Compound & Symmetry & Functional & Result \\
\hline
tetragonal ScZnGe₂ (scandium zinc germanide) & I4/mmm & DFT-r2SCAN & 4p-projected electron count per Ge site in the occupied bands 3.0; germanium 4p band centre (filled states only, Fermi level at zero) -3.21 eV \\
orthorhombic Ra-Sr-Bi compound Ra₂SrBi₂ & Cmc2₁ & r2SCAN+rVV10 & 6s-projected electron count per Bi site in the occupied bands 1.8; occupied Bi 6s band center relative to the valence band maximum -9.37 eV; 6p-projected electron count per Bi site in the occupied bands 4.9; occupied Bi 6p band center relative to the valence band maximum -0.85 eV \\
rhombohedral Mg-In compound Mg₇In₆ & R3̄m & DFT-r2SCAN & 5s-projected electron count per In site in the occupied bands 1.5; indium 5s band centre (filled states only, Fermi level at zero) -4.91 eV; 5p-projected electron count per In site in the occupied bands 2.5; indium 5p band centre (filled states only, Fermi level at zero) -2.83 eV \\
tetragonal Ca₂NbPt₄Ge₃ (calcium niobium platinum germanide) & P4̄m2 & DFT-r2SCAN & 4d-projected electron count per Nb site in the occupied bands 4.3; niobium 4d band centre (filled states only, Fermi level at zero) -2.82 eV; 5d-projected electron count per Pt site in the occupied bands 9.0; platinum 5d band centre (filled states only, Fermi level at zero) -4.14 eV; 4s-projected electron count per Ge site in the occupied bands 1.5; germanium 4s band centre (filled states only, Fermi level at zero) -9.42 eV \\
monoclinic Pt₆Sn₂B (platinum tin boride) & C2/m & DFT-r2SCAN & 2p-projected electron count per B site in the occupied bands 2.4; boron 2p band centre (filled states only, Fermi level at zero) -5.73 eV \\
triclinic C₁₁H₁₂ClNO₃ & P1̄ & r2SCAN+rVV10 & 2p-projected electron count per C site in the occupied bands 2.8; occupied C 2p band center relative to the valence band maximum -4.50 eV; 1s-projected electron count per H site in the occupied bands 0.7; occupied H 1s band center relative to the valence band maximum -4.99 eV; 2p-projected electron count per O site in the occupied bands 4.4; occupied O 2p band center relative to the valence band maximum -3.29 eV \\
BaCa4Ge3 & P4/mmm & DFT-r2SCAN & 5p-projected electron count per Ba site in the occupied bands 6.0; barium 5p band centre (filled states only, Fermi level at zero) -14.09 eV; 4s-projected electron count per Ge site in the occupied bands 1.6; germanium 4s band centre (filled states only, Fermi level at zero) -7.88 eV; 4p-projected electron count per Ge site in the occupied bands 4.2; germanium 4p band centre (filled states only, Fermi level at zero) -1.59 eV \\
Sc2I3 & C2/m & r2SCAN+rVV10 & 3d-projected electron count per Sc site in the occupied bands 1.8; occupied Sc 3d band center relative to the valence band maximum -1.80 eV; 5p-projected electron count per I site in the occupied bands 5.3; occupied I 5p band center relative to the valence band maximum -3.84 eV \\
monoclinic Na₃U₂TiS₆ (sodium uranium titanium sulfide) & C2/m & DFT-r2SCAN & 6d-projected electron count per U site in the occupied bands 2.3; 5f-projected electron count per U site in the occupied bands 3.0; uranium 5f band centre (filled states only, Fermi level at zero) -0.95 eV; 3d-projected electron count per Ti site in the occupied bands 2.7; titanium 3d band centre (filled states only, Fermi level at zero) -1.96 eV; 3p-projected electron count per S site in the occupied bands 4.7 \\
Fe(OH)Br & C2/m & r2SCAN+U+rVV10 & 3d-projected electron count per Fe site in the occupied bands 6.2; occupied Fe 3d band center relative to the valence band maximum -3.29 eV; 2p-projected electron count per O site in the occupied bands 5.2; occupied O 2p band center relative to the valence band maximum -4.61 eV; 1s-projected electron count per H site in the occupied bands 0.3; occupied H 1s band center relative to the valence band maximum -7.09 eV \\
rhombohedral V₂RuC (vanadium ruthenium carbide) & R3̄m & DFT-r2SCAN & 3d-projected electron count per V site in the occupied bands 3.8; vanadium 3d band centre (filled states only, Fermi level at zero) -2.88 eV; 4d-projected electron count per Ru site in the occupied bands 7.3; ruthenium 4d band centre (filled states only, Fermi level at zero) -2.73 eV; 2p-projected electron count per C site in the occupied bands 3.3; carbon 2p band centre (filled states only, Fermi level at zero) -4.80 eV \\
BaSrLaBiO6 & P-1 & DFT-r2SCAN & 5p-projected electron count per Ba site in the occupied bands 5.9; occupied Ba 5p band center relative to the valence band maximum -10.35 eV; 5d-projected electron count per La site in the occupied bands 1.3; occupied La 5d band center relative to the valence band maximum -1.91 eV; 4f-projected electron count per La site in the occupied bands 0.3; occupied La 4f band center relative to the valence band maximum -0.93 eV \\
monoclinic Sc₅AsS₅ & C2/m & DFT-r2SCAN & 3d-projected electron count per Sc site in the occupied bands 1.8; 4s-projected electron count per As site in the occupied bands 1.5; arsenic 4s band centre (filled states only, Fermi level at zero) -11.80 eV; 4p-projected electron count per As site in the occupied bands 4.1; arsenic 4p band centre (filled states only, Fermi level at zero) -3.55 eV; 3p-projected electron count per S site in the occupied bands 4.8 \\
tetragonal AlAm₂TaO₆ (aluminum americium tantalum oxide) & I4/m & DFT-r2SCAN & 3p-projected electron count per Al site in the occupied bands 0.6; occupied Al 3p band center relative to the valence band maximum -7.90 eV; 6d-projected electron count per Am site in the occupied bands 0.9; occupied Am 6d band center relative to the valence band maximum -6.42 eV; 5f-projected electron count per Am site in the occupied bands 6.8; occupied Am 5f band center relative to the valence band maximum -0.34 eV \\
Ca3CeTi4O12 & Pm & r2SCAN+U & 5d-projected electron count per Ce site in the occupied bands 1.2; cerium 5d band centre (filled states only, Fermi level at zero) -6.01 eV; 4f-projected electron count per Ce site in the occupied bands 1.2; cerium 4f band centre (filled states only, Fermi level at zero) -1.34 eV; 3d-projected electron count per Ti site in the occupied bands 2.0; titanium 3d band centre (filled states only, Fermi level at zero) -5.94 eV \\
cubic NiRhCuGe (nickel rhodium copper germanide) & F4̄3m & DFT-r2SCAN & 4s-projected electron count per Ge site in the occupied bands 1.4; germanium 4s band centre (filled states only, Fermi level at zero) -10.24 eV; 4p-projected electron count per Ge site in the occupied bands 3.0; germanium 4p band centre (filled states only, Fermi level at zero) -4.96 eV \\
Tl7SbH12 & Pm & DFT-r2SCAN & 6s-projected electron count per Tl site in the occupied bands 1.6; thallium 6s band centre (filled states only, Fermi level at zero) -5.83 eV; 6p-projected electron count per Tl site in the occupied bands 1.4; thallium 6p band centre (filled states only, Fermi level at zero) -3.08 eV; 5s-projected electron count per Sb site in the occupied bands 1.6; antimony 5s band centre (filled states only, Fermi level at zero) -8.65 eV \\
monoclinic AgZnPdF₆ (silver zinc palladium fluoride) & C2/c & DFT-r2SCAN & 4d-projected electron count per Ag site in the occupied bands 9.8; occupied Ag 4d band center relative to the valence band maximum -1.13 eV; 3d-projected electron count per Zn site in the occupied bands 10; occupied Zn 3d band center relative to the valence band maximum -4.81 eV; 4d-projected electron count per Pd site in the occupied bands 8.0; occupied Pd 4d band center relative to the valence band maximum -3.37 eV \\
DyWO4Br & P-1 & DFT-r2SCAN & 5d-projected electron count per Dy site in the occupied bands 1.2; occupied Dy 5d band center relative to the valence band maximum -3.91 eV; 5d-projected electron count per W site in the occupied bands 3.1; occupied W 5d band center relative to the valence band maximum -5.26 eV; 2p-projected electron count per O site in the occupied bands 4.8; occupied O 2p band center relative to the valence band maximum -3.75 eV \\
monoclinic YbSbI₆ & C2 & r2SCAN+rVV10 & 5d-projected electron count per Yb site in the occupied bands 1.9; 4f-projected electron count per Yb site in the occupied bands 13.4; ytterbium 4f band centre (filled states only, Fermi level at zero) -1.38 eV; 5s-projected electron count per Sb site in the occupied bands 1.9; antimony 5s band centre (filled states only, Fermi level at zero) -8.12 eV; 5p-projected electron count per Sb site in the occupied bands 2.4 \\
monoclinic Fe₂CoGaC (iron cobalt gallium carbide) & C2/m & DFT-r2SCAN & 4p-projected electron count per Ga site in the occupied bands 2.6; gallium 4p band centre (filled states only, Fermi level at zero) -3.80 eV; 2p-projected electron count per C site in the occupied bands 3.5; carbon 2p band centre (filled states only, Fermi level at zero) -5.62 eV \\
hexagonal BaPdAs (barium palladium arsenide) & P6̄m2 & r2SCAN+rVV10 & 5p-projected electron count per Ba site in the occupied bands 6.0; barium 5p band centre (filled states only, Fermi level at zero) -13.10 eV; 4d-projected electron count per Pd site in the occupied bands 9.4; palladium 4d band centre (filled states only, Fermi level at zero) -2.71 eV; 4s-projected electron count per As site in the occupied bands 1.7; arsenic 4s band centre (filled states only, Fermi level at zero) -10.40 eV \\
trigonal Gd₃N₂S & P3̄m1 & DFT-r2SCAN & 3p-projected electron count per S site in the occupied bands 4.6; sulfur 3p band centre (filled states only, Fermi level at zero) -4.71 eV \\
Ba2ZnInN & P21/m & r2SCAN+rVV10 & 5p-projected electron count per In site in the occupied bands 2.8; indium 5p band centre (filled states only, Fermi level at zero) -1.09 eV; 2p-projected electron count per N site in the occupied bands 4.7; nitrogen 2p band centre (filled states only, Fermi level at zero) -1.99 eV \\